Computed values

Task: estimate the HSE result for PtNiGeSi in Pmn21, #31.
Answer: density of states within about 0.2 eV of the Fermi level 0.230 states/eV per atom

Q: What does GGA-PBEsol give for In4NAs3 in P3m1, #156 (in the In4NP3 lattice)?
A: The lowest optical phonon at the zone centre (negative if imaginary) is 16.17 cm⁻¹.